{"compound": "monoclinic cesium lanthanum actinium telluride (Cs3LaAc2Te6)", "space_group": "No. 12", "method": "r2SCAN+rVV10", "cell volume per atom [A^3/atom]": 45}